r2SCAN+rVV10 predicts that triclinic Bi2AlNd [P-1] (remark: 4f levels left out) has a computed band gap of 0.00 eV. r2SCAN+rVV10 gives monoclinic In4Mn3Zn2Bi2Te8 [C2] a computed band gap of 0.91 eV.